## FeNi5 (Cmmm), (010) surface, ending in 2 Ni over FeNi
r²SCAN results
work function: 4.69 eV

## Cu2ZnGeTe3S (Cm), (110) surface, ending in half a plane of Te over Cu
r²SCAN+rVV10 results
work function: 5.27 eV